Formula & System & Method & Remark & Result \\
\hline
bare Si0.5Ge0.5(100), with buckled dimers (p(2×2)) & surface Ge atom (bonded to 3 Si, and to Pt of the adsorbate; 0.6 Å below the adsorbate-free surface's top heavy atom) beside reacted Pt(MeCp)Me3 (split into C8H13Pt (on Ge and Si) and CH3 (on Si)), coverage 0.82 per nm² & r2SCAN ΔSCF on r2SCAN+rVV10 geometries & its lab check passed, but had no case like this; one random arrangement of the alloy; a 3p hole stands in for the 3d one; other products may be lower & core-level Ge 3d5/2 binding energy (from the vacuum level of the adsorbate-free surface, calibrated to one measured line) 34.42 eV; core-level Ge 3d5/2 binding-energy shift (relative to the substrate's own line) 0.51 eV; initial-state part of the Ge 3d5/2 shift (relative to the substrate's own line) 0.54 eV; final-state (screening) part of the Ge 3d5/2 shift (relative to the substrate's own line) -0.03 eV \\
near-interface oxygen vacancy in a-Hf$_{0.5}$Zr$_{0.5}$O$_{2}$/a-SiO$_{2}$ & 5.4 Å into the amorphous SiO2 from interface 1, total charge 0, reaction: Si-Si + H2 → Si-H + H-Si & DFT-HSE06 & one path at one site in one model; the products have a lower arrangement; not checked against measurements & energy of the final state relative to the neutral site alone and H2 in the gas 1.60 eV \\
bare, unpassivated (110) RuAl & surface Ru atom (bonded to 6 Al and 4 Ru, and to 2 C of the adsorbate; 0.2 Å above the adsorbate-free surface's top heavy atom; one of 2 alike) beside intact adsorbed RuCp2, surface coverage 1.00 nm⁻² & r2SCAN ΔSCF on r2SCAN+rVV10 geometries & its lab check passed, but had no case like this; partly dissociated, with a bond stretched by over 18%; at best metastable, as a reacted form is lower & core-level Ru 3d5/2 binding-energy shift (relative to the substrate's own line) 0.30 eV; initial-state part of the Ru 3d5/2 shift (relative to the substrate's own line) 0.33 eV; final-state (screening) part of the Ru 3d5/2 shift (relative to the substrate's own line) -0.03 eV \\
alpha-cristobalite SiO$_{2}$ (101) surface carrying 4.9 × 10¹⁴ single silanols/cm² & band of the O-H stretch of weakly hydrogen-bonded OH bonded to Si (the higher in wavenumber of 2 such; 2 modes per cell) at the reacting site before the step O-H* + Si(nPr)Cl3 → O-SiCl3* + C3H8, in-plane cell area of 1.6 nm² & DFT-PBEsol & such values missed their lab check in r2SCAN+rVV10 & harmonic wavenumber (intensity-weighted mean) 3588 cm-1 \\